{"compound": "hexagonal gadolinium sesquioxide", "space_group": "P-3m1", "system": "-2.4% biaxial strain in the (10-10) plane", "method": "DFT-PBEsol", "magnetic moment per atom [μ_B/atom]": 2.80}
{"compound": "CuAu-ordered GaAlN2", "space_group": "P-4m2", "system": "at 10 GPa", "method": "hybrid DFT (HSE06)", "theoretical bandgap energy [eV]": 4.55}
{"compound": "HfSiO4", "space_group": "I41/amd", "system": "+2% biaxial strain in the (110) plane, other dimensions held", "method": "r²SCAN0", "theoretical bandgap energy [eV]": 8.21, "observed": "unstrained HfSiO4 (amorphous): band gap 6.0 eV"}
{"compound": "LiAg3I4", "space_group": "I-42m", "system": "+3% biaxial strain in the (001) plane", "method": "DFT (r2SCAN)", "lowest optical-branch frequency at the BZ center (negative for an imaginary mode) [cm-1]": 26.24, "orientationally averaged electronic relative permittivity εr,∞": 4.130, "long-wavelength refractive index n∞ averaged over polarisation directions": 2.032, "birefringence Δn (ne − no)": -0.045}